Calculated properties

When Mn3FeIr12 (P4/mmm) is calculated with r2SCAN, the G is 163 GPa, the Young's modulus is 413 GPa, the Poisson's ratio is 0.26, the density ρ is 18.9 g/cm³, the bulk modulus is 291 GPa and the elastic anisotropy (universal index) is 0.52. When triclinic C$_8$H$_{15}$NO$_2$ (#2) is calculated with r2SCAN+rVV10, the energy separation ΔE to the next valence band is 0.00 eV. When SrLaGa2 (P21/m) is calculated with r2SCAN, the Ga 4p orbital occupancy per atom is 2.5 and the centroid of the occupied Ga 4p PDOS (E$_F$ = 0) is -1.36 eV. We ran r2SCAN+rVV10 on triclinic C$_8$H$_6$CrO$_4$ (#2) and found that its energy above hull (E$_{hull}$) is 424 meV atom⁻¹, its E$_{coh}$ is 5.13 eV/atom and its density ρ is 1.75 g/cm³.